## trigonal In2GaAl3P6 in P31m
r²SCAN results
electron effective mass m*: 0.33 m0

## LiHfNO in P-6m2
r²SCAN results
remark: doubtful: two programs disagree under PBEsol
κ_l,avg (300 K): 41.12 W/(m·K)
lattice thermal conductivity perpendicular to the c axis at 300 K: 31.95 W/(m·K)
mean phonon thermal conductivity κ_ph at 300 K, excluding phonon-isotope scattering: 41.60 W/(m·K)

## trigonal Zn4SSeTe2 in P3m1
M08-HX results
calculated energy gap: 3.95 eV

## zinc-blende MgSe in F-43m, -1.2% biaxial strain in the (001) plane
LDA results
atomic volume: 25.1 Å3/atom

## monoclinic Sr4As2ClBr in P2/m, (100) in-plane biaxial strain of +2%, no out-of-plane cell relaxation
r2SCAN+D4 results
mean clamped-ion dielectric constant: 4.949
directionally averaged long-wavelength refractive index: 2.225

## tetragonal ScGaAl2N4 in P4mm, at 6 gigapascals
PET-MAD-S 1.6 (machine-learned potential) results
atomic volume: 9.2 Å3/atom

## tetragonal BeCu2GeTe4 in I-42m
HSE06 results
remark: doubtful
calculated energy gap: 0.34 eV

## triclinic CsRb2K3TeS2Se3 in P1
LDA results
remark: doubtful: it includes the strain energy of another functional's geometry
alloy formation enthalpy from the R3 parent compounds Rb3K3TeS2Se3 and Cs3K3TeS2Se3: 1.681 meV per atom